Simulation summary

cubic yttrium oxide in Ia-3, tungsten on the yttrium site, on the 8a site with 6 O neighbours at a mean 2.28 Å by HSE -> closest tungsten–oxygen distance, charge state 0 2.19 angstrom, tungsten displacement from the lattice site in the 0 charge state 0.00 angstrom, closest tungsten–oxygen distance, charge state -1 2.18 angstrom, tungsten displacement from the lattice site in the -1 charge state 0.19 angstrom
amorphous organosilica (SiCOH) with a quarter of its siloxane linkages replaced by Si-CH2-Si (represented by Si32C16O48H32), reaction Si-O + H2O → Si-OH + H-O of one molecule with one Si-O bond, at one 1.63 Å bond picked for a low transition state, with the attacked Si bonded to 3 O and 1 C, and the leaving O to 2 Si at an angle of 138° to the bond by rev-vdW-DF2 on r²SCAN+rVV10 geometries (remark: the same calculation in r2SCAN+rVV10 missed its lab check on reaction energies; the glass is a bond-switching model) -> energy of reaction from the separated gas molecule and glass, negative when energetically favored -0.15 eV
Lu3Ru in Pnma, r2SCAN structure, axes c < a < b by r²SCAN + SOC + Boltzmann transport with a constant mean free path (remark: the same calculation in r2SCAN missed its lab check) -> apparent carrier density 1/(e·abs(⟨RH⟩)) at 295 K 0.626 ×10²² cm⁻³, carrier Hall mobility normalised to a mean free path of 1 nm at 295 K 2.39 cm²/Vs
amorphous indium gallium zinc oxide with an atomic ratio of In:Ga:Zn = 5:1:6, O atom (neighbours Ga at 1.85 Å (which has 4 O), In at 2.03 Å (5 O), In at 2.18 Å (5 O); 2.85 Å from the defect) at an O vacancy holding one H (charge +1; as H on metal; the missing O was bonded to 3 In; nearest metals In at 2.1 Å, In at 2.3 Å, In at 2.6 Å, In at 2.9 Å and In at 3.3 Å) by r²SCAN ΔSCF (remark: not checked against measurements; a learned potential made the glass; without the cell's charged background, about 0.2 eV higher per unit of positive charge) -> O 1s core-level shift (CLS) from the mean O binding energy in the pristine film 0.33 eV
bare Rh(111), C atom (bonded to H and 2 C, and to 2 Rh of the surface) of intact adsorbed Ru(EtCp)2, coverage 1.01 per nm² by r²SCAN ΔSCF on r²SCAN+rVV10 geometries (remark: not checked against measurements; partly dissociated, with a bond stretched by over 18%) -> ΔEB(C 1s) after adding the work function Φ of the adsorbate-free surface, relative to C bound to H, 2 C and Ru in gaseous (EtCp)2Ru (1.43, 1.43 and 2.18 Å from its non-H neighbors) -0.31 eV, initial-state part of the C 1s shift (relative to C bonded to H, 2 C and Ru in gaseous Ru(EtCp)2, 1.43, 1.43 and 2.18 Å from its heavy neighbours, after adding the adsorbate-free surface's work function) 2.29 eV, final-state (screening) part of the C 1s shift (relative to C bonded to H, 2 C and Ru in gaseous Ru(EtCp)2, 1.43, 1.43 and 2.18 Å from its heavy neighbours, after adding the adsorbate-free surface's work function) -2.60 eV
perovskite modification of SrTiO3, (001) film at -1% biaxial strain, space group I4cm, pseudocubic axes a ≤ b, single domain at 0 K and fixed strain by DFT-LDA (remark: the same calculation in r2SCAN+rVV10 missed its lab check; functionals disagree on how polar it is; seems to include a switch that may be irreversible; the cell is polar, so this may be a frozen ferroelectric's response; r2SCAN+rVV10 missed a lab check of how strain shifts anatase's soft mode; omits the quantum motion that keeps real SrTiO3 non-polar) -> out-of-plane ΔP at 1 MV/cm (softer polarity) 26.08 μC/cm2, stored energy density at an out-of-plane field of 1 MV/cm in the softer direction 4.76 J/cm³
OH-terminated amorphous InGaZnO4 (6.9 OH nm⁻²), reaction Mo(CO)6 → Mo(CO)5* + CO, 1.16 nm² cell, gas at 10 Pa by transition-state theory on optB88-vdW//r²SCAN+rVV10 (remark: r2SCAN+rVV10 missed its lab check on sticking probabilities; one patch of a glass that a learned potential made; the slab has a lower form) -> Arrhenius activation energy referenced to the adsorbed state at 250 °C 1.12 eV, log10[k(250 °C)/s⁻¹] for the adsorbed precursor state reacting 2.1, log10 of the rate constant of the reverse reaction in s⁻¹ at 250 °C 7.7, log10 of the fraction of impinging molecules that react at 250 °C -7.2
dried a-SiO2 slab with a free OH coverage of 1.4 nm⁻² and strained Si exposed at the surface, surface O atom (bonded to Si, and to Ta of the adsorbate; 0.9 Å below the adsorbate-free surface's top heavy atom) beside intact adsorbed TaCl5, coverage 0.69 per nm² by PBEsol ΔSCF on r²SCAN+rVV10 geometries (remark: its lab check passed, but had no case like this; one small patch, and a learned potential made the glass; the surface is metastable, as it has a lower form; at best metastable, as a reacted form is lower; a bond of the surface opens) -> O 1s XPS binding energy referred to the vacuum level of the surface before adsorption and calibrated to a single measured peak 536.06 eV, O 1s core-level shift with respect to the substrate line -2.12 eV
amorphous SiCN:H dielectric whose H atomic fraction is 21% (represented by Si46N32C26H28), one Kr atom, at one cell's bottleneck, in a ring of 6 Si, 3 C and 3 N atoms, centred 1.18 Å from the nearest atom of the undisturbed glass, closest contact Kr to H 2.02 Å by transition-state theory on r²SCAN+rVV10 (remark: not checked against measurements; the glass is a bond-switching model; uncertain by an order of magnitude or more; a real film may be far more permeable) -> common logarithm of that cell's permeation coefficient in mol/(m s Pa) for a dilute gas at 25 °C -114.4, common logarithm of that cell's permeation coefficient in mol/(m s Pa) for a dilute gas at 200 °C -77.5, common logarithm of that cell's permeation coefficient in mol/(m s Pa) for a dilute gas at 400 °C -58.9
gas-phase reaction Mo(EtCp)(CO)2(NO) → Mo(EtCp)(CO)(NO) + CO by ωB97M(2)//PBE0-D3(BJ) (remark: this method missed its lab check) -> bond dissociation enthalpy, ΔH_298 208.7 kJ/mol
the gas-phase dissociation HfF4(OMe2) → HfF4 + Me2O by PBE0-D3(BJ)//ωB97X-D3(BJ) (remark: not checked against measurements) -> energy required to break the bond at T = 0 K 0.82 eV
gaseous GaMe3(OMe2), name: (dimethyl ether)trimethylgallium by B2GP-PLYP-D3(BJ)//ωB97X-D3(BJ) (remark: not checked against measurements; the ion is at best metastable) -> VDE (anion optimizes to a loose complex of fragments) 0.70 eV
the hcp Ru(0001) / 7 atomic planes of Ta-terminated WC-type TaN(0001) / hcp Ru(0001) junction, listed from the bottom up, matched at 16:13:16 surface cells, strained by up to 1.4%, each crystal's close-packed rows turned from the last one's by 14° then 14° by r²SCAN + Landauer transport (remark: this method missed its lab check on sharp joins of pure metals; an idealized interface) -> specific resistance 40.1 fΩ m², mean electron reflection probability 98.5 %, areal Landauer conductance 0.02458 ×10¹⁵ S/m²
amorphous indium gallium zinc oxide with an atomic ratio of In:Ga:Zn = 2:1:1, O atom (neighbours Ga at 1.87 Å (which has 5 O), In at 2.09 Å (4 O), In at 2.19 Å (5 O); 1.52 Å from the defect) at an O vacancy (charge +2; the missing O was bonded to 2 In, 1 Ga and 1 Zn; nearest metals In at 2.1 Å, Zn at 2.4 Å, Ga at 2.4 Å, In at 2.7 Å and In at 3.5 Å) by r²SCAN ΔSCF (remark: not checked against measurements; a learned potential made the glass; the structure isn't a minimum in HSE06; without the cell's charged background, about 0.2 eV higher per unit of positive charge) -> O 1s core-level shift (CLS) from the mean O binding energy in the pristine film 0.63 eV
bond scission of adsorbed SiH3F that gives SiH2F* and H* on iridium (211) by harmonic transition-state theory on RPBE//rev-vdW-DF2 (remark: it probably has a faster way to split; no saddle was found on the path; the reactant is unbound in this method, so this means little) -> log10(kf/s⁻¹) at 200 °C 12.7, log10(kf/s⁻¹) at 300 °C 12.8, log10(kf/s⁻¹) at 400 °C 12.9
gas-phase dissociation IrMeCl2⁺ → IrMeCl + Cl⁺ by ωB97M-V//ωB97X-D3(BJ) (remark: not checked against measurements; a ground state's spin is unsure) -> dissociation energy (T = 0 K) 7.16 eV